r²SCAN+D3(BJ) run on Li2AuAlAs2 (R3m), (11-20) surface, 8.5 Å film finished: ionization energy = 4.19 eV
TPSS run on moganite (SiO2) (C2/c), (001) surface, 10.3 Å film finished: ionization energy = 6.72 eV; vs lab value: SiO2 (amorphous): ionisation energy 9.4 eV
HSE06@PBE run on antifluorite sodium selenide, (1 1 0) slab, 9.7 Å slab finished: ionization energy = 5.26 eV
DFT (LDA) run on BiBr3 (bismuth bromide), 2D slab finished: ionization energy = 7.61 eV
SCAN run on MgGeAs2 (magnesium germanium arsenide) (Pna2_1, #33), (0 1 0) slab, 8.4 Å slab finished: ionization energy = 5.45 eV
HSEsol run on 1T-Sc2CCl2 (P-3m1, #164), 2D slab, 1 ML finished: ionization energy = 6.43 eV
DFT-HSE06 run on AuAlC2N4 (C2/m, #12), (0 1 0) slab, 7.9 Å slab finished: ionization energy = 6.33 eV
DFT-PBE run on 3C-silicon carbide (F-43m, #216), (1 1 0) slab, H-terminated 9.3 Å slab finished: ionization energy = 5.10 eV
PBE+D3(BJ) run on Sb2Te3 (Pnma), sheet, 2 layers finished: ionization energy = 4.60 eV
DFT (LDA) run on KAlTe2 (I4/mcm), (101) surface, 5.3 Å film finished: ionization energy = 4.69 eV
DFT-PBEsol run on wurtzite copper(I) chloride (P6_3mc, #186), (11-20) slab, 3.7 Å slab finished: ionization energy = 4.88 eV
r²SCAN+D3(BJ)-ATM run on ordered LiTa0.5Nb0.5O3 (R-3, #148), (11-20) slab, 10.3 Å slab finished: ionization energy = 7.34 eV